First-principles data

DFT-PBEsol gives Ir randomly substituted for Al in scandium trialuminide (Pm-3m) (c = 12.0/100 per lattice site, or 16% relative to Al sites only) a d<sub>min</sub>(Ir–Ir) of 2.83 Å, a closest Ir···Sc contact of 2.69 Å, a closest Ir···Al contact of 2.57 Å, a d<sub>min</sub>(Sc–Sc) of 3.75 Å, a closest Sc···Al contact of 2.73 Å and a d<sub>min</sub>(Al–Al) of 2.67 Å.